Calculated properties

YCd2 (Fd-3m, cubic) (keeping the Mg2Y lattice) was studied in HSE06, where its average DOS within approximately ±0.2 eV of the Fermi level equals 0.651 states/eV per atom.
Within PBEsol, SnGe4Pb (Imm2, orthorhombic) (at 3 gigapascals) is found to have an average DOS within approximately ±0.2 eV of the Fermi level of 0.176 states/eV per atom.
Within SCAN, L12 Rh3Zr (under biaxial strain of +3.6% in the (111) plane, other dimensions fixed) is found to have an average DOS within approximately ±0.2 eV of the Fermi level of 0.896 states/eV per atom, an average Fermi velocity of 4.264 10⁵ m/s, an energy difference ΔE with respect to the unstrained lattice of 62.20 meV per atom and an average in-plane normal stress (+ tensile, − compressive) of 16.83 GPa.
Within r2SCAN, MgCdInBi (Pmmm) (-1.6% uniaxial strain along [001]) is found to have an average DOS within approximately ±0.2 eV of the Fermi level of 0.369 states/eV per atom and an average Fermi velocity of 10.24 10⁵ m/s.